Calculated properties

CsPt2Sn2 in I4/mmm by DFT-PBE -> volume 30.5 Å³ per atom
Ba3AuH5 in P4/mmm by DFT-r2SCAN -> volume 21.1 Å³ per atom
Y3Zr7Pt6 in Amm2, no. 38 by DFT-r2SCAN -> volume 20.9 Å³ per atom
NaHgCl3 in Pnma, no. 62 by HSE06+D3 -> volume 25.0 Å³ per atom